First-principles data

DFT-r2SCAN gives RbSrLa(PO4)2 (P64) a bulk modulus B0 of 87 GPa.
r2SCAN+rVV10 predicts that molybdite (molybdenum(VI) oxide) has a bulk modulus B0 of 85 GPa.
DFT-r2SCAN gives Mn4FeSb4 (manganese iron antimonide) (C2/m, monoclinic) a bulk modulus B0 of 45 GPa.
DFT-r2SCAN gives KTi13Ta3C11O8 (P3m1, trigonal) a bulk modulus B0 of 90 GPa.
DFT-PBEsol gives YCoGa intermetallic (Pnma, orthorhombic) a bulk modulus B0 of 107 GPa.
DFT-PBEsol gives V8Si3Te7 (Amm2) a bulk modulus B0 of 35 GPa.
r2SCAN+rVV10 predicts that InSn2Sb (indium tin antimonide) (R3m, rhombohedral) has a bulk modulus B0 of 45 GPa.
DFT-r2SCAN predicts that perovskite YTiO3 (Pnma) has a bulk modulus B0 of 194 GPa. Experiment gives it a bulk modulus of 163 GPa (GdFeO3-type perovskite, isothermal, from high-pressure compression).
DFT-r2SCAN predicts that CoPt2Cu intermetallic (R-3m, rhombohedral) has a bulk modulus B0 of 220 GPa.
DFT-r2SCAN predicts that Y6Hf12Ga4N9 (yttrium hafnium gallium nitride) (P-1, triclinic) has a bulk modulus B0 of 154 GPa.
DFT-r2SCAN gives Th2CSb (R-3m, rhombohedral) a bulk modulus B0 of 110 GPa.
DFT-r2SCAN predicts that Mn2Ir3Pd2 (I4/mmm) has a bulk modulus B0 of 210 GPa.
DFT-r2SCAN gives MgMnGa2 intermetallic (P4/mmm, tetragonal) a bulk modulus B0 of 72 GPa.
r2SCAN+U predicts that Ac2FeAlO6 (Fm-3m) has a bulk modulus B0 of 193 GPa.
DFT-PBEsol gives Ti2Ge2N (P63/mmc, hexagonal) a bulk modulus B0 of 153 GPa.
DFT-r2SCAN gives Ba2CaZrH2O4 (P4/mmm, tetragonal) a bulk modulus B0 of 93 GPa.
DFT-r2SCAN predicts that lanthanum orthotellurate (La2TeO6) (P21, monoclinic) has a bulk modulus B0 of 113 GPa.
DFT-r2SCAN gives Lu3Hf2TiC4 (lutetium hafnium titanium carbide) (P-3m1, trigonal) a bulk modulus B0 of 123 GPa.
DFT-r2SCAN gives ScZr7Ni4Pd4Sn8 (Imm2, orthorhombic) a bulk modulus B0 of 126 GPa.
r2SCAN+rVV10 gives GdBi11Ge12Te36 (P3, trigonal) a bulk modulus B0 of 25 GPa.
DFT-r2SCAN predicts that Pd6PtAu2Cd9 intermetallic (Cmmm, orthorhombic) has a bulk modulus B0 of 125 GPa.
r2SCAN+rVV10 gives Sc3Zr2ZnSb3 (P63/mcm) a bulk modulus B0 of 98 GPa.
DFT-r2SCAN predicts that Sm3Pd3Ga8 intermetallic (Immm, orthorhombic) has a bulk modulus B0 of 100 GPa.
DFT-r2SCAN gives TlGaO2 (thallium gallium oxide) (P-1, triclinic) a bulk modulus B0 of 46 GPa.